Calculated properties

BiNiO3 (R3c, no. 161), ε_biax = +0.8% in the (0001) plane
functional: DFT-PBEsol
ε_zz (z normal to the (0001) plane): -0.863 %

ordered PdSe0.75S1.25 (R3, no. 146), ε_biax = +1.6% in the (0001) plane
functional: DFT-r2SCAN
ε_zz (z normal to the (0001) plane): -1.629 %

hexagonal close-packed Ir, ε_biax = +2% in the (0001) plane
functional: DFT-r2SCAN
ε_zz (z normal to the (0001) plane): -1.486 %

AlCu (R-3m), -3% biaxial strain in the (0001) plane
functional: DFT-PBEsol
ε_zz (z normal to the (0001) plane): 1.456 %

InGa2N3 (P6_3mc, no. 186), ε_biax = -1% in the (0001) plane
functional: DFT-PBE
ε_zz (z normal to the (0001) plane): 0.516 %

NbSSe (R3m, no. 160), ε_biax = -1.6% in the (0001) plane
functional: PBE+D3(BJ)
ε_zz (z normal to the (0001) plane): 0.389 %

Sn2CSi (R3m, no. 160), ε_biax = +1% in the (0001) plane
functional: DFT-PBE
ε_zz (z normal to the (0001) plane): -0.391 %

ScCu2GaO4 (P-3m1, no. 164), ε_biax = +3% in the (0001) plane
functional: DFT-PBE
ε_zz (z normal to the (0001) plane): -1.422 %